DFT results

PBEsol run on ordered W0.5Mo0.5N (Imm2, orthorhombic), +0.5% uniaxial strain along [100] finished: cell volume per atom = 10 Å³ per atom
HSE06@PBE run on O8Si2TaY (I-4m2, tetragonal) finished: calculated E_g = 5.3 eV
PBEsol run on bcc molybdenum finished: bulk modulus = 278 GPa [experiment: bulk modulus 273 GPa (bcc, 298 K)]
r2SCAN run on ordered Zr0.5Ti1.5NbN3 (P4/mmm, tetragonal), +3% uniaxial strain along [100] finished: c-axis lattice parameter = 13.00 Å, mass density = 6.610 g cm⁻³, average nearest-neighbour interatomic distance = 2.117 Å, minimum first-shell distance around Nb = 2.126 Å, maximum first-shell Nb–neighbour separation r_max = 2.317 Å, mean ε_trans = -0.800 %